formula	system	theory	remark	result
clean (110) surface of tantalum	surface Ta atom (bonded to 10 Ta, and to N of the adsorbate; level with the adsorbate-free surface's top heavy atom; one of 2 alike) beside reacted NO (split into N (on Ta) and O (on Ta)), coverage 0.81 per nm²	PBEsol ΔSCF on r²SCAN+rVV10 geometries	other products may be lower	Ta 4f7/2 BE (vs. E_F, one-point calibration to experiment) 22.22 eV; Ta 4f7/2 core-level shift with respect to the substrate line 0.65 eV
bare θ-TaN(0001), ending in Ta	surface Ta atom (bonded to H and 3 N, and to C of the adsorbate; level with the adsorbate-free surface's top heavy atom; one of 2 alike) beside reacted EtSH (split into C2H5 (on Ta), S (on Ta) and H (on Ta)), coverage 1.12 per nm²	PBEsol ΔSCF on r²SCAN+rVV10 geometries	its lab check passed, but had no case like this; the surface is metastable, as it has a lower form; its calibration, in a metal, may not carry over; other products may be lower	Ta 4f7/2 BE (vs. E_F, one-point calibration to experiment) 22.54 eV